DFT results

At the DFT-PBEsol level, O at the N position (O_N) in boron nitride [F-43m] (1 of 27 replaced) shows a substitution energy E_sub of 2.06 eV.
According to LAK, Ba at the Ce position (Ba_Ce) in CeLaRu4 [F-43m] (1 of 4 replaced) (remark: doubtful: it includes the strain energy of another functional's geometry) has a substitution energy E_sub of 2.45 eV.
According to DFT-PBEsol, N at the O position (N_O) in delafossite copper indium oxide [R-3m] (1 of 14 replaced) has a substitution energy E_sub of 3.70 eV.
According to MACE-MPA-0+D3(BJ) (machine-learned potential), Ge at the As position (Ge_As) (next to 2 Al and 2 Ga) in Ga2AlAs3 [Imm2] (1 of 15 replaced) has a substitution energy E_sub of 1.17 eV.
At the SevenNet-l3i5 (machine-learned potential) level, N at the S position (N_S) in hexagonal zinc(II) sulfide (1 of 18 replaced) shows a substitution energy E_sub of 2.80 eV.
According to DFT-PBE, P at the O position (P_O) in hexagonal dilithium peroxide [P6_3/mmc] (1 of 16 replaced) has a substitution energy E_sub of 3.34 eV.
According to MACE-MPA-0 (machine-learned potential), Zn substituting for Cd in CdSnAs2 [R-3m] (1 in 7) has a substitution energy E_sub of 0.08 eV.
According to SevenNet-l3i5+D3(BJ) (machine-learned potential), As at the S position (As_S) (site 1 of 3) in Sn2PtS6 [P-3m1] (1 of 24 replaced) has a substitution energy E_sub of 0.31 eV.
According to PET-OMat-S+D3(BJ) (machine-learned potential), Nb at the Mo position (Nb_Mo) in WMoS2Te2 [P-6m2] (1 of 4 replaced) has a substitution energy E_sub of -1.15 eV.
According to WC, F at the O position (F_O) (next to 3 Cd and 1 Zn) in ordered Cd0.5Zn0.5O [R3m] (1 of 14 replaced) has a substitution energy E_sub of -1.03 eV.
At the PET-OMat-S (machine-learned potential) level, Zr substituting for Y in YSeH [P-6m2] (under +0.5% of biaxial strain in the (0001) plane (on the ordered crystal's own axes), 1 in 8) shows a substitution energy E_sub of 1.66 eV.
At the DFT-r2SCAN level, Ga at the Zn position (Ga_Zn) in zinc silicon diarsenide [R3m] (1 of 7 replaced) (remark: doubtful: it includes the strain energy of another functional's geometry) shows a substitution energy E_sub of -0.03 eV.
At the PET-MAD-S 1.6 (machine-learned potential) level, K at the Sr position (K_Sr) in tetragonal strontium disilicide (1 of 10 replaced) shows a substitution energy E_sub of 1.60 eV.
At the DFT-PBE level, Pb substituting for Tl in Li3TlTe3 [Pm-3m] (1 in 8) (remark: doubtful) shows a substitution energy E_sub of -0.30 eV.
At the DFT-r2SCAN level, P at the Ge position (P_Ge) in ordered Ge0.125Si0.875 [Pm] (1 of 4 replaced) shows a substitution energy E_sub of 0.34 eV.
At the DFT-PBEsol level, Ge at the Ga position (Ge_Ga) in thallium gallium ditelluride [I4/mcm] (1 of 8 replaced) shows a substitution energy E_sub of 0.91 eV.